{"formula": "otherwise H-covered Ge(001)-2×1", "case": "reaction InCl3(g) → InCl2* + Cl* (dissociative adsorption) at the two atoms of one dimer (bare Ge and bare Ge), 2.56 nm² cell", "xc": "r²SCAN+rVV10", "d(In-Ge) of the new bond, product [Å]": 2.57, "d(Cl-Ge) of the new bond, product [Å]": 2.19}